PBEsol on r2SCAN geometries run on added Mo atom in a-GeSe, ground-state site in each structural model, averaged over models (remark: not checked against measurements; a learned potential made the glass) finished: (+2/+1) CTL above the VBM = 0.32 eV, (+1/0) CTL above the VBM = 0.41 eV
r2SCAN+rVV10 run on one Se atom on suspended monolayer h-BN containing a six-atom single-ring pore edged by 6 atoms, each terminated with one H (remark: barely checked against measurements; a lower state that displaces an atom of the sheet isn't counted) finished: energy required to remove the atom from its most stable site to the free-atom state = 0.68 eV, relative stability vs an adatom on the pristine sheet at the deepest site (negative = more stable) = -0.24 eV
HSE06 run on orthorhombic GeAsSe [Pnna, #52], boron interstitial (Bᵢ), each chemical potential set to the energy per atom of the pure element (remark: a lower state may be missing; the guest may have taken a host atom's site; not checked against measurements) finished: midgap formation energy = 2.03 eV
r2SCAN+rVV10 run on N/H anion-codoped Pca21 HfO₂, N on 1.56% and H on 1.56% of the anion sublattice, stress-free Hf₃₂O₆₂NH supercell, uniform ferroelectric switching through the tetragonal phase finished: mean anion shift relative to the cation sublattice = 0.567 Å, path-averaged dynamical charge of the anion = -1.92 e
harmonic transition-state theory on optB88-vdW//rev-vdW-DF2 run on reaction Mo(CH2CHCH2)Cp(CO)2* + O* → Mo(CH2CHCH)Cp(CO)2* + OH* on Mo(110) precovered with 9.1 O per nm², supercell area of 1.75 nm² (remark: the same calculation in rev-vdW-DF2 missed its lab check on clean surfaces' barriers; the layer rearranges into a higher form than its reference, and a lower one may exist; may be too fast, as any rise to the separated fragments isn't counted) finished: 200 °C forward rate constant per site at unit coverages, log10(k/s⁻¹) = -3.6, 300 °C forward rate constant per site at unit coverages, log10(k/s⁻¹) = -0.7, 400 °C forward rate constant per site at unit coverages, log10(k/s⁻¹) = 1.3
RPBE run on single Ag adatom at a type-A step edge (square microfacet) of Ru(0001) (remark: the same calculation in r2SCAN+rVV10 missed its lab check on metal adatoms) finished: E_ad at the lower side of the step edge (isolated-atom reference, negative = stable) = -2.540 eV
r2SCAN run on cubic RuSi [Pm3̄m, #221], V_Ru–I complex, I with 8 Si and 6 Ru neighbors, including Ru vacancy formation, chemical potentials from gaseous I2 for I and the pure element for Ru (remark: not checked against measurements) finished: E_sol (no ZPE) = 9.61 eV, solution energy E_sol including zero-point energy = 9.63 eV
r2SCAN run on C54 TiSi₂(001)/3C-SiC(111) (Si-terminated) coincidence interface with Ru at a substitutional Ti site, solute coverage of one atom per 0.59 nm², surface unit cells matched 3:7, relative rotation 10.7°, 1.6% and 1% strain on SiC, a < b < c setting (remark: this method missed its lab check; an idealized interface, with no sites tried inside the SiC; includes a transfer of charge that parted faces wouldn't have) finished: solute-induced change in the work of separation per solute atom in the Rice-Wang model, solute on the SiC side after fracture (negative = embrittling) = 2.51 eV, change in interfacial work of separation ΔW_sep per area, solute on the SiC side after fracture = 0.68 J/m²